Calculated properties

formula, symmetry, case, functional, remark, result
MgCoCr4O8, I-4m2, -, r²SCAN+U, -, max. phonon frequency 702 1/cm; highest zone-centre LO frequency 700 1/cm; ⟨ωph⟩ 414 1/cm; Debye temperature from the mean lattice vibrational frequency 793 K; largest phonon band gap 34 1/cm; vibrational energy at 0 K 76.9 meV per atom
alpha-LiSiON, -, -, r²SCAN, -, minimum silicon–oxygen bond distance d_min 1.60 angstrom; minimum silicon–nitrogen bond distance d_min 1.75 angstrom; minimum lithium–oxygen bond distance d_min 1.90 angstrom
BiCd2O2(AsO4), Cmc21, -, r²SCAN, -, centre of the most intense infrared absorption band 760 1/cm; integrated molar absorption coefficient of the strongest IR band 666 km/mol; total IR intensity 5926 km/mol; maximum polar-mode LO frequency ωLO 830 1/cm
Li8CeO6, "R-3, No. 148", -, r²SCAN, -, rms displacement of Li along c at 298 K 0.123 angstrom; rms thermal displacement of Li atoms normal to the c axis at 298 K 0.112 angstrom; rms displacement of Ce along c at 298 K 0.062 angstrom; rms thermal displacement of Ce atoms normal to the c axis at 298 K 0.068 angstrom; rms displacement of O along c at 298 K 0.089 angstrom; rms thermal displacement of O atoms normal to the c axis at 298 K 0.088 angstrom
CaO2 (calcium peroxide), "C2/c, No. 15", -, r²SCAN, -, smallest oxygen–oxygen separation d_min 1.49 angstrom; minimum calcium–oxygen bond distance d_min 2.39 angstrom
Ba(OH)Br·2H2O, "P4/nmm, No. 129", positive charge carriers (holes), r²SCAN+SOC, -, maximum PF/τ at room temperature 9.1 ×10¹⁰ W/(m K² s); maximum PF/τ at 600 K 18 ×10¹⁰ W/(m K² s); maximum PF/τ at 900 K 21 ×10¹⁰ W/(m K² s)
Ga2O(PO4), "P-1, No. 2", at 600 K, r²SCAN, -, "single-grain lattice thermal conductivity κl (a axis, 100 nm grain) 1.9 W/m·K; lattice thermal conductivity along the b axis within a single 100 nm grain 1.3 W/m·K; c-axis κph within one 100 nm crystallite 1.7 W/m·K"
Na3ReO5, "P3121, No. 152", -, r²SCAN, signs depend on the cell's orientation, d11 7.5 pC/N; d14 -4.9 pC/N
Cd4Al6O12S, I-43m, -, r²SCAN, -, "maximum squared thickness-shear coupling factor 1.4 %; maximum e31,f of a clamped film 0.21 C/m2; maximum harvesting FOM (e31,f)²/(ε_0ε_r) 0.77 GPa"
Sn4As3, "R-3m, No. 166", -, r²SCAN+rVV10, -, phonon contribution to the Helmholtz free energy (T = 50 K) 19 meV per atom; phonon contribution to the Helmholtz free energy (T = 100 K) 12 meV per atom; phonon contribution to the Helmholtz free energy (T = 200 K) -15 meV per atom; phonon contribution to the Helmholtz free energy (T = 298 K) -55 meV per atom; phonon contribution to the Helmholtz free energy (T = 600 K) -221 meV per atom; phonon contribution to the Helmholtz free energy (T = 1000 K) -500 meV per atom
CaN, "C2/m, No. 12", -, r²SCAN, -, total magnetic moment per atom 0.00 μ_B/atom
Nb4Mo3Ru, "Pmmm, No. 47", -, r²SCAN, -, electrical resistivity along the a axis at room temperature 8.0 μΩ cm; resistivity ρb at room temperature 7.9 μΩ cm; ρc(300 K) 11 μΩ cm
Cu2O3 (copper(III) oxide), "Fdd2, No. 43", -, r²SCAN, -, square root of the per-axis mean-square displacement (MSD) of Cu at 0 K 0.037 angstrom; square root of the per-axis mean-square displacement (MSD) of O at 0 K 0.053 angstrom
SrIn2P2, "P63/mmc, No. 194", at 600 K, r²SCAN+rVV10, -, "single-grain lattice thermal conductivity κl (a axis, 100 nm grain) 2.7 W/m·K; lattice thermal conductivity along the b axis within a single 100 nm grain 2.7 W/m·K; c-axis κph within one 100 nm crystallite 1.8 W/m·K"
Ba3P4O13 (barium tetraphosphate), "P-1, No. 2", -, r²SCAN, -, square root of the per-axis mean-square displacement (MSD) of Ba at 0 K 0.040 angstrom; square root of the per-axis mean-square displacement (MSD) of P at 0 K 0.044 angstrom; square root of the per-axis mean-square displacement (MSD) of O at 0 K 0.064 angstrom
Y2Si4CN6, P21/c, -, r²SCAN, -, high-frequency dielectric constant 5.23; ε_ion 11.2; RI 2.29; refractive index anisotropy (Δn) 0.040; sub-bandgap reflectance 0.153; electronic contribution to the polarizability 21.2 Å³ per formula unit